[LAK on r²SCAN+rVV10 geometries] 2H-phase MoSe2 (P63/mmc) with 6.25% substitution of Sb for Se (dopant density 2.0×10²¹ cm⁻³), ordered uncharged dopants in a bulk layered crystal, r2SCAN+rVV10-optimized lattice of the undoped material, spin-orbit effects ignored (remark: not checked against measurements): height of the conduction valley at 0.25 of the K-to-H distance above the conduction band minimum in the pristine host = 0.172 eV, change on doping in the energy of the conduction valley at 0.25 of the way from K to H relative to the band edge = 0.067 eV, Ev − Ev,K (undoped host) = 0.315 eV